* ScTcSn₄(001) surface (space group I4/mcm): r2SCAN surface energy 1.0 J/m2
* Ba3CoO5 (space group P4/ncc), temperature: 300, grain: 50: r2SCAN share of the heat-carrying phonons' scattering that is by four-phonon collisions at 300 K by the Boltzmann equation in r2SCAN 18.8 %, free path beyond which half of the heat is carried at 300 K by the Boltzmann equation in r2SCAN 8.7 nm, share of the lattice thermal conductivity in r2SCAN at 300 K that is left in grains of 50 nm 86 %
* NdCd₆ (space group P4/mmm): PBEsol resistivity at 300 K of a square wire 8 nm wide 59.4 μΩ cm
* Sc₂GaP (space group Cmcm), temperature: 300, grain: 20, mass of: Ga, mass: 209.0: Boltzmann equation in r2SCAN+rVV10, with Ga's mass set to 209 mean width of the phonons, as a share of their frequency, at 300 K by the Boltzmann equation in r2SCAN, with one element's mass changed 0.64 %, share of the lattice thermal conductivity that is tunnelling between modes at 300 K by the Boltzmann equation in r2SCAN, with one element's mass changed 0.97 %, share of the heat-carrying phonons' scattering that is by four-phonon collisions at 300 K by the Boltzmann equation in r2SCAN, with one element's mass changed 9.4 %, free path beyond which half of the heat is carried at 300 K by the Boltzmann equation in r2SCAN, with one element's mass changed 36.0 nm
* 2H-CuAlO₂ (space group P6₃/mmc): r2SCAN lattice thermal conductivity in its best direction at 300 K by the Boltzmann equation in r2SCAN 78.62 W/(m K)
* Ba₆ZrO₈ (space group Fm3̄m): r2SCAN+rVV10 bulk modulus 83 GPa
* Zr₃Co₃Ga (space group Cmcm): anisotropic Eliashberg theory in r2SCAN superconducting temperature by anisotropic Eliashberg theory in r2SCAN 1.1 K
* Li₂BaTe₂ (space group P3̄m1): r2SCAN+rVV10 energy of formation -1.5 eV/atom